Calculated properties

MgTiB4 [P6/mmm], (11-20) surface, 9.0 Å film by DFT-PBEsol (remark: doubtful: it includes the strain energy of another functional's geometry) → E_surf 3.58 J m⁻²
rock-salt mercuric sulfide [Fm-3m] by WC (remark: doubtful) → DOS within ~0.4 eV of EF 0.354 states/eV per atom